First-principles data

HSE06 gives the (001) surface of CaLa4N4 (I4/m) (10.5 Å film) (remark: doubtful: it includes the strain energy of another functional's geometry) a specific surface energy of 0.4 J/m^2. CHGNet 0.3.0 (machine-learned potential) gives the (001) surface of VSi2O6 (C2/c) (5.0 Å film) a specific surface energy of 1.0 J/m^2. HSE06 predicts that BiRhO3 (Pnma) has a theoretical smallest valence-to-conduction band gap at the same k-point of 2.009 eV. PBEsol gives Sn2SiSe2S2 (Cm) a theoretical energy gap of 0.4 eV. LDA gives Hf substituting for Zr in ZrNi4P2 (P42/mnm) (1 in 4) (remark: doubtful: the average over energy may be far from the value at the Fermi level itself, and can even change the other way) a D(E) averaged from about 0.4 eV below to about 0.4 eV above EF of 0.698 states/eV per atom. vdW-DF3-opt2 predicts that a substitutional S impurity at the N site in Y₄CNSe₂ (P2/m, No. 10) (1 out of 4) (remark: doubtful: it includes the strain energy of another functional's geometry) has an energy of substitution of -0.7 eV. r2SCAN gives the (11-20) surface of Ag2Cu5 (R-3m) (5.3 Å film) a specific surface energy of 1.3 J/m^2. HSE06 gives a substitutional Ca impurity at the Sr site in intermetallic SrMgPdZn (R3m, No. 160) (1 out of 13) an energy of substitution of 0.1 eV.